First-principles data

r2SCAN+rVV10 predicts that BiSn2Ag [R-3m, #166] has a width of hyperbolic range of 0.00 eV and a mean interband ε2 from 800 to 2500 nm of 41.
r²SCAN gives Zr2HfMg [P4/mmm, #123] a width of hyperbolic range of 0.00 eV and a mean interband ε2 from 800 to 2500 nm of 39.